DFT-r2SCAN gives Sc<sub>2</sub>OsGa intermetallic (space group P4/mmm, #123) a plasma frequency of 4.52 eV, a rms Fermi velocity of 6.33 ×10⁵ m/s, a resistivity times mean free path of 16.2 ×10⁻¹⁶ Ω m², a lowest plasma frequency of 4.11 eV, a highest plasma frequency of 5.25 eV and a resistivity times mean free path along best axis of 12.8 ×10⁻¹⁶ Ω m².
DFT-r2SCAN predicts that La<sub>2</sub>HgGe<sub>2</sub> (lanthanum mercury germanide) (space group P4/mbm, #127) has a colour CIELAB (L*) of 77, a colour CIELAB (a*) of 2, a colour CIELAB (b*) of 4 and a colour CIELAB (C*) of 5.
DFT-r2SCAN predicts that BaRhB<sub>2</sub>O<sub>6</sub> (space group R-3, #148) has a formation energy of -2.23 eV per atom.
DFT-r2SCAN predicts that Zr6BAs2 (space group P-62m) has a states at the Fermi level per eV per atom of its element (Zr 4d) of 0.32, a states at the Fermi level per eV per atom of its element (B 2p) of 0.036, a states at the Fermi level per eV per atom of its element (As 4s) of 0.001 and a states at the Fermi level per eV per atom of its element (As 4p) of 0.034.
DFT-r2SCAN predicts that Sc<sub>3</sub>CSe<sub>2</sub> (space group C2/m, #12) has a width of hyperbolic range of 0.28 eV and a mean interband ε2 from 800 to 2500 nm of 1.4.
r2SCAN+U gives FeMnBiSrO<sub>6</sub> (space group R3, #146) a bulk over shear modulus of 1.86, a longitudinal sound speed of 6.10 km/s, a transverse sound speed of 3.41 km/s, a mean sound speed of 3.80 km/s, a Debye temperature of 498 K and a minimum lattice thermal conductivity of 1.4 W/(m K).
DFT-r2SCAN predicts that Ti3PdN (space group Imma) has a resistivity times mean free path along worst axis of 30.6 ×10⁻¹⁶ Ω m².
DFT-r2SCAN gives RbCO<sub>2</sub>N<sub>4</sub> (space group C2/c, #15) an electrons per atom (filled shells, Rb 4p) of 6.0, a band centre from the valence band top (filled shells, Rb 4p) of -9.34 eV, an electrons per atom (filled shells, C 2p) of 2.0, a band centre from the valence band top (filled shells, C 2p) of -7.06 eV, an electrons per atom (filled shells, O 2p) of 4.5 and a band centre from the valence band top (filled shells, O 2p) of -3.56 eV.